{"formula": "the reaction SiHF2* → SiF2* + H* on Si-terminated PtSi(011) (axes b < a < c)", "xc": "RPBE//rev-vdW-DF2", "remark": "not checked against measurements", "reaction energy (each species adsorbed separately) [eV]": -0.22}
{"formula": "reaction Ti(N(CH3)2)CpN* + H* → TiCpN* + HN(CH3)2* on N/Ti-terminated TiN(100)", "xc": "RPBE//rev-vdW-DF2", "remark": "this method puts whole depositions too far uphill", "reaction energy (each species adsorbed separately) [eV]": 0.33}
{"formula": "Si2Cl6(ads) → 2 SiCl3(ads) on NiSi2(111) with Si termination", "xc": "rev-vdW-DF2", "remark": "not checked against measurements", "reaction energy (each species adsorbed separately) [eV]": -1.41}
{"formula": "bare Ru(0001)", "case": "reaction HfCpCl3 → C5H4Cl3Hf* + H* (by C-H scission; HfCpCl3 = trichloro(cyclopentadienyl)hafnium), 1.01 nm² cell", "xc": "rev-vdW-DF2//r2SCAN+rVV10", "remark": "not checked against measurements", "reaction energy (from the separated reactants to the adsorbed products, with the surface annealed) [eV]": -2.51}
{"formula": "elementary step cyclo[CCCHCHCH]* → cyclo[CCCCHCH]* + H* on ScSi(010) (Sc/Si termination, lattice parameters c < a < b)", "xc": "r2SCAN+rVV10//rev-vdW-DF2", "remark": "not checked against measurements", "reaction energy (each species adsorbed separately) [eV]": 0.25}
{"formula": "cyclo[CCH(O)CHCHCHCH2]* + * → cyclo[CCH(O)CHCHCHCH]* + H* over Rh(211)", "xc": "rev-vdW-DF2", "remark": "not checked against measurements", "reaction energy (each species adsorbed separately) [eV]": -0.29}
{"formula": "step in which adsorbed CCHCH2CHCCH2CH2CO and adsorbed O react to give adsorbed CCHCH2CHCCHCH2CO and adsorbed OH on Ir(111)", "xc": "rev-vdW-DF2", "remark": "not checked against measurements", "reaction energy (each species adsorbed separately) [eV]": 0.21}
{"formula": "OH-terminated amorphous SiO2 (4.1 OH nm⁻²)", "case": "reaction WCl5 → WCl4* + Cl*, cell footprint 1.45 nm²", "xc": "rev-vdW-DF2//r2SCAN+rVV10", "remark": "not checked against measurements; one patch of a glass that a learned potential made; the slab has a lower form", "reaction energy (from the separated reactants to the adsorbed products) [eV]": -1.05}